DFT results

Within r2SCAN+rVV10, the reaction Si-CH3 + CH3OH → Si-OCH3 + CH4 of one molecule with one Si-CH3 bond in amorphous hydrogenated silicon carbonitride (a-SiCN:H) containing 39 at.% hydrogen (Si36N22C28H54 model) (at one 1.87 Å bond picked for a low transition state, with the attacked Si bonded to 2 N and 2 C, and the leaving C to 3 H and 1 Si at angles of 109°, 110° and 114° to the bond, before the molecule comes) (remark: the glass is a bond-switching model) is found to have a partial charge of the attacked silicon from Bader analysis of 2.90 e and a q_Bader(leaving C) of -0.70 e.
Within r2SCAN+rVV10, the reaction Si-CH3 + H2 → Si-H + CH4 of one molecule with one Si-CH3 bond in organosilica glass (SiCOH) with Si:CH3 = 3:2 (model composition Si27C18O45H54) (at one 1.83 Å bond picked as typical, with the attacked Si bonded to 3 O and 1 C, and the leaving C to 3 H and 1 Si at angles of 109°, 111° and 112° to the bond, at the transition state) (remark: the glass is a bond-switching model; other bonds change too) is found to have a partial charge of the attacked silicon from Bader analysis of 3.19 e, a q_Bader(leaving C) of -0.55 e, an AIM charge on the attacking hydrogen atom from the reactant molecule of -0.50 e and a Bader charge of the transferred hydrogen of 0.11 e.
Within r2SCAN+rVV10, the reaction Si-Si + HF → Si-F + H-Si of one molecule with one Si-Si bond in hydrogenated amorphous silicon-carbon alloy (a-SiC:H) with 42 at.% H (model composition Si40C44H60) (at one 2.47 Å bond picked for a low transition state, with the attacked Si bonded to 3 C and 1 Si, and the leaving Si to 3 C and 1 Si at angles of 101°, 110° and 119° to the bond, in the product) (remark: the glass is a bond-switching model) is found to have a partial charge of the attacked silicon from Bader analysis of 2.86 e, a q_Bader(leaving Si) of 2.70 e, an AIM charge on the fluorine atom from the reactant molecule of -0.88 e and a Bader charge of the transferred hydrogen of -0.67 e.